MoReS3Te [Pmn2_1, #31], 2D slab, 2 layers
functional: rVV10
remark: doubtful: the differences between the cells may be largely numerical noise or rounding
electronic density of states near the Fermi level (within about 0.2 eV): 0.644 states/eV per atom

Ca3YHf2As6(010) [C2/m, #12], 5.9 Å film
functional: PBEsol
electronic density of states near the Fermi level (within about 0.2 eV): 0.584 states/eV per atom

Ag2Cu5 [I4/mmm, #139]
functional: BLYP
electronic density of states near the Fermi level (within about 0.2 eV): 0.280 states/eV per atom

CaCu2Al, thin film exposing the (11-20) face, about 10 Å thick, with Sn for the outermost Al
functional: vdW-DF-cx
electronic density of states near the Fermi level (within about 0.2 eV): 0.437 states/eV per atom

NpS2(001) [P4/nmm, #129], 14.9 Å film
functional: PBEsol
electronic density of states near the Fermi level (within about 0.2 eV): 1.906 states/eV per atom
DOS spin polarization near EF: 85.42 %
highest spin moment of any atom: 3.549 μB

PdZrAs2(100) [P4/nmm, #129], 13.5 Å film
functional: r2SCAN
electronic density of states near the Fermi level (within about 0.2 eV): 0.544 states/eV per atom

PtCu3 [I4/mmm, #139]
functional: WC
electronic density of states near the Fermi level (within about 0.2 eV): 0.328 states/eV per atom
mean Fermi velocity ⟨vF⟩: 7.437 10⁵ m/s

Ca2Cu4SiGe(10-10) [P-3m1, #164], 3.5 Å film
functional: PBEsol
electronic density of states near the Fermi level (within about 0.2 eV): 0.470 states/eV per atom

HfCoSi [P4/nmm], (100) surface, 5.5 Å film
functional: r2SCAN+rVV10
electronic density of states near the Fermi level (within about 0.2 eV): 0.925 states/eV per atom

BaSrF2 [R-3m], (11-20) surface, 11.0 Å film
functional: LDA
electronic density of states near the Fermi level (within about 0.2 eV): 0.315 states/eV per atom

Mg4RhNi(100) [I422, #97], 12.4 Å film
functional: HSE06
remark: doubtful
electronic density of states near the Fermi level (within about 0.2 eV): 0.311 states/eV per atom

Fe5Ir(010) [Cmmm, #65], 4.3 Å film
functional: HSE06
electronic density of states near the Fermi level (within about 0.2 eV): 0.292 states/eV per atom
DOS spin polarization near EF: -45.07 %
highest spin moment of any atom: 3.372 μB

FeZn2(001) [I4_1/amd, #141], 10.9 Å film
functional: PBEsol
electronic density of states near the Fermi level (within about 0.2 eV): 0.642 states/eV per atom
DOS spin polarization near EF: -47.76 %
highest spin moment of any atom: 2.316 μB

Ta3V(110) [Fm-3m, #225], 9.1 Å film
functional: LDA
electronic density of states near the Fermi level (within about 0.2 eV): 1.352 states/eV per atom

IrAg2CuAl4(11-20) [P3m1, #156], 10.5 Å film
functional: HSE06
remark: doubtful: the cells may differ in a second way, such as a distortion that only some of them made, so their differences needn't come from the stated change
electronic density of states near the Fermi level (within about 0.2 eV): 0.282 states/eV per atom

Ta10Ge7(10-11) [P-31m, #162], 8.4 Å film
functional: r2SCAN-L
electronic density of states near the Fermi level (within about 0.2 eV): 0.490 states/eV per atom

ScIr2Ga4 [R-3m, #166]
functional: vdW-DF-cx
electronic density of states near the Fermi level (within about 0.2 eV): 0.466 states/eV per atom

Ag3Cu7(110) [P4/mmm, #123], 6.0 Å film
functional: HSE12s
remark: doubtful
electronic density of states near the Fermi level (within about 0.2 eV): 0.293 states/eV per atom

Ni3Au2In2 [R-3m], (0001) surface, 6.7 Å film
functional: HSE06
remark: doubtful
electronic density of states near the Fermi level (within about 0.2 eV): 0.383 states/eV per atom

La2Cu2GeSn(11-20) [P-6m2, #187], 8.8 Å film
functional: HSE06
remark: doubtful
electronic density of states near the Fermi level (within about 0.2 eV): 0.188 states/eV per atom

HfAuN, thin film exposing the (010) face, about 10 Å thick (on the ordered crystal's own axes), with Hg for the outermost Au
functional: HSE06
electronic density of states near the Fermi level (within about 0.2 eV): 0.154 states/eV per atom

L12 Pt3In(111) [Pm-3m, #221], 11.5 Å film
functional: PBEsol
electronic density of states near the Fermi level (within about 0.2 eV): 0.873 states/eV per atom

YScIrZn [F-43m, #216]
functional: optB88-vdW
electronic density of states near the Fermi level (within about 0.2 eV): 0.562 states/eV per atom
mean Fermi velocity ⟨vF⟩: 5.309 10⁵ m/s

YCoSi [P4/nmm], (100) surface, 7.8 Å film
functional: r2SCAN
electronic density of states near the Fermi level (within about 0.2 eV): 0.585 states/eV per atom